Computed values

## Nb-Ru compound Nb5Ru [P4/mmm], ε_biax = -2% in the (001) plane
MACE-MPA-0 (machine-learned potential) results
strain energy: 16.86 meV/atom
mean in-plane normal stress in the tension-positive convention: -7.857 GPa

## MgPb4Se4Te [I4mm]
GFN1-xTB (tight binding) results
volume: 26 Å^3/atom

## AlAsB3P3 [Pmm2]
r2SCAN+rVV10 results
volume: 14 Å^3/atom

## BrI3Na2Sn [I4mm], P = 1.5 GPa
vdW-DF-C09 results
CBM effective mass: 0.11 m0

## CsKBa2Sb2 [P-6m2]
r2SCAN results
cell length a: 6.121 Å
unit cell dimension c: 15.11 Å
theoretical density: 4.674 g/cm³
mean distance to the closest neighbouring atom: 3.599 Å

## W2MoSe3STe2 [P1], P1 order with 38% unlike pairs
GW (G0W0 from r2SCAN) results
theoretical band-gap energy: 1.4 eV

## In4Na4Po3Te [Cm]
PET-MAD-S 1.6 (machine-learned potential) results
incompressibility: 23 GPa

## YGe [P63/mmc], started as wurtzite
SCAN results
remark: doubtful: it includes the strain energy of another functional's geometry
enthalpy of formation: -0.4 eV per atom